Computed values

compound  symmetry  system  method  vacuum work function [eV]
Co2Sb3  R-3c  (10-11) surface, 10.5 Å film  DFT (LDA)  4.80
TiRhCu₂  #139  (100)-oriented surface, thickness t = 5.3 Å  WC  4.31
TaW₅  #12  (110)-oriented surface, thickness t = 9.0 Å  r²SCAN+SOC  4.12
TaNbWRu  #216  (110)-oriented surface, thickness t = 6.7 Å  TASK  4.30